Calculated properties

- CdSeTe(201) slab (space group P2<sub>1</sub>3): DFT-r2SCAN specific surface energy 0.29 J/m²
- BeFeSi (space group Fdd2): DFT-r2SCAN theoretical electronic band gap 0.94 eV
- SnSb2 (space group P4/mmm): r2SCAN+rVV10 calculated density 7.00 g/cc, energy relative to the most stable decomposition products 61 meV per atom, E<sub>coh</sub> per atom 2.97 eV/atom, DOS(E<sub>F</sub>) 0.46 per eV per atom
- In<sub>2</sub>LiPt (space group Fm-3m): G₀W₀@r2SCAN τ<sub>e</sub> at 2 eV (G₀W₀) 17.3 fs, mean free path for inelastic scattering of 2 eV electrons at the G0W0 level 15.6 nm, mean free path for inelastic scattering of 5 eV electrons at the G0W0 level 3.6 nm, hot-hole lifetime at 2 eV (G0W0) 10.9 fs, inelastic mean free path (IMFP) of 2 eV holes from G₀W₀ 9.0 nm
- BiSm<sub>8</sub> (space group I4/mmm): r2SCAN+rVV10 calculated density 8.05 g/cc, energy relative to the most stable decomposition products 95 meV per atom, DOS(E<sub>F</sub>) 1.23 per eV per atom
- Cu<sub>3</sub>Ga (space group P6<sub>3</sub>/mmc): DFT-r2SCAN magnetic moment per atom 0.00 μB per atom
- Gd2Bi2Ti3O12 (space group Pc): r2SCAN+U formation energy from the elements -3.00 eV/atom
- CoIr<sub>2</sub>MgSb<sub>3</sub>TaV (space group Cm), gap: G0W0, wavelength: 365, period: 100, width: 30, height: 150: Meep, on r2SCAN with the gap of G₀W₀@r2SCAN wire-grid PER at 365 nm 42.8 dB, pass-axis transmittance of the wire grid at 365 nm 62 %
- AlO<sub>4</sub>Rb<sub>5</sub> (space group P2<sub>1</sub>/c): DFT-r2SCAN shear modulus μ 10 GPa, tensile modulus 28 GPa
- B<sub>2</sub>C<sub>2</sub>Ti<sub>2</sub>W (space group R-3m): DFT-r2SCAN formation energy from the elements -0.72 eV/atom
- GaInSe<sub>3</sub> (space group Cc): DFT-HSE06 theoretical electronic band gap 1.76 eV
- SbSc<sub>2</sub>Te(10-17) slab (space group R-3m): r2SCAN+rVV10 specific surface energy 0.80 J/m²
- gold(I) chloride (AuCl) (space group P4<sub>2</sub>/ncm): DFT-r2SCAN bulk modulus 12 GPa
- Cd<sub>2</sub>CsMgPrS<sub>5</sub> (space group P3m1), carriers: electrons: PBEsol, with HSE06's band energies mobility of electrons along the most favourable axis, calculated with full matrix elements 120 cm²/Vs, μ<sub>e</sub> ⊥ c (tetragonal, trigonal or hexagonal) 120 cm²/Vs, electron mobility along the c axis of a tetragonal, trigonal or hexagonal crystal 74 cm²/Vs, product of the electron mobility and the 3/2 power of the relative DOS effective mass 18 cm²/Vs, electron momentum scattering time 19 fs, magnitude of the thermoelectric power α for electron doping of 10¹⁸ cm⁻³ within that model 310 μV K⁻¹
- CsI<sub>2</sub>LuO<sub>12</sub>Pr<sub>2</sub> (space group P-3): r2SCAN0 (remark: without LO-TO splitting) maximum zone-center phonon frequency (no LO-TO splitting) 798 1/cm
- Cu<sub>3</sub>Ta (space group P4/nmm): DFT-r2SCAN calculated density 11.69 g/cc, energy relative to the most stable decomposition products 48 meV per atom, E<sub>coh</sub> per atom 4.86 eV/atom, DOS(E<sub>F</sub>) 0.42 per eV per atom